Task: estimate the r2SCAN result for Hf2Fe3Si (#194).
Answer: ρ 10.80 g/cm3, energy relative to competing phases -13 meV atom⁻¹, atomization energy per atom 5.71 eV atom⁻¹ and electronic density of states at the Fermi level N(EF) 0.35 per eV per atom

Task: estimate the HSEsol result for BiCu12Cd5InGe5Te24 (C2).
Answer: ΔEf -0.25 eV atom⁻¹

Task: estimate the r2SCAN result for Sc2Mg7Sn (#123).
Answer: shear modulus μ 25 GPa and modulus of elasticity 63 GPa

Task: estimate the HSE06 result for (NS2)(AsF6) (#12).
Answer: calculated band gap Eg 3.33 eV